HSE predicts that an O dopant on a N site (O_{N}) in Zr8C5N3 (R-3m) (1 in 6) has a density of states within about 0.4 eV of the Fermi energy of 0.201 states/eV per atom.